Simulation summary

We ran PBEsol on Ag(Rh) in CoRh2Sc4Zn (space group R-3m, #166) (1 out of 8) and found that its substitution energy is 1.40 eV.
When V(O)^{×} in Cu6NbO8 (space group Fm-3m, #225) (30-atom simulation cell) is calculated with r2SCAN, the density of states within about 0.4 eV of the Fermi level is 0.402 states/eV per atom.
When a (110) film of Al3Zn (roughly 8 Å in thickness, a {100} face of the cubic parent, outermost aluminum substituted with indium) is calculated with PBEsol (remark: doubtful), the density of states within about 0.2 eV of the Fermi level is 0.468 states/eV per atom.
When AgAl2CuS2Te2 (space group P1, #1) is calculated with r2SCAN, the hole mass (harmonic mean over directions) is 0.450 m_e, the shear modulus (Hill average) is 25.22 GPa, the Young's modulus (Hill average) is 66.66 GPa, the energy of mixing from CuAlSTe and AgAlSTe in the Cc structure is 9.529 meV/atom, the Poisson's ratio (Hill average) is 0.322 and the longitudinal speed of sound in a polycrystal is 4.506 km/s.
We ran r2SCAN on a (110)-oriented surface of Fe2La2NP2 (space group C2/m, #12) (thickness t = 6.9 Å) and found that its work function is 2.14 eV.
We ran HSE06 on a (100)-oriented surface of Ag4Ti (space group I4/m, #87) (thickness t = 12.8 Å) (remark: doubtful: the average over energy may be far from the value at the Fermi level itself, and can even change the other way) and found that its density of states within about 0.2 eV of the Fermi level is 0.455 states/eV per atom.
We ran PET-MAD-S 1.6 (machine-learned potential) on Nb(W) in Ta3W2 (space group I4/mmm, #139) (1 out of 10) and found that its substitution energy is 0.19 eV.
When Co4Fe5Pd (space group P4/m, #83) is calculated with r²SCAN+rVV10, the net magnetic moment is 2.30 μB per atom.
We ran HSE06 on a (100)-oriented surface of Ni2SnZr2 (space group P42/mnm, #136) (thickness t = 14.0 Å) and found that its calculated band gap is 0.00 eV.
We ran LDA on N substituting for O (site 3 of 3) in Y2ZrO5 (space group C2/c) (1 in 20) (remark: doubtful: it includes the strain energy of another functional's geometry) and found that its substitution energy is 5.70 eV.
When ordered BaSe0.75Te0.25 (space group Pmmm, #47) is calculated with MACE-MPA-0 (machine-learned potential), the bulk modulus is 36 GPa.
When La(Y) in BaFSe2Y (space group P4/mmm, #123) (1 out of 8) is calculated with PET-OMAD-S (machine-learned potential), the substitution energy is 1.28 eV.